Simulation summary

PBE predicts that TaGaCGe (space group P3m1) (+1% isotropic strain within the (0001) plane) has a lattice constant a of 3.382 Å, a cell length c of 14.31 Å, a ρ of 7.856 g cm⁻³, an average nearest-neighbor distance of 2.223 Å, a smallest first-neighbour distance of gallium of 2.011 Å and a longest Ga bond length in the first coordination shell of 2.639 Å.

PBE+D3(BJ) predicts that SnTiP2I2 (space group Pm) has a calculated energy gap of 0.00 eV.

HSE06 predicts that Ge5Si9 (space group R3m) has a calculated energy gap of 1.08 eV.

PBE gives cassiterite (SnO2) (+1.5% [001] uniaxial strain) a lowest zone-center optical phonon frequency (negative if imaginary) of 112.9 cm⁻¹.